DFT results

Ni$_6$AuHg (space group P$\bar{6}$m2) ((11$\bar{2}$0)-plane biaxial strain: +2.25%) was studied in DFT-PBEsol, where its unit-cell parameter a equals 5.262 Å, its c equals 4.310 Å, its mass density equals 12.31 g/cm^3, its ⟨d$_{NN}$⟩ equals 2.488 Å, its shortest Ni–neighbor distance in the first coordination shell equals 2.435 Å and its longest Ni bond length in the first coordination shell equals 2.825 Å.
ordered Si$_{0.5}$Ge$_{0.5}$ (space group Pmma) was studied in DFT-PBEsol, where its unit-cell parameter a equals 3.918 Å, its b equals 3.923 Å, its c equals 5.531 Å, its mass density equals 3.935 g/cm^3, its ⟨d$_{NN}$⟩ equals 2.381 Å and its shortest Ge–neighbor distance in the first coordination shell equals 2.398 Å.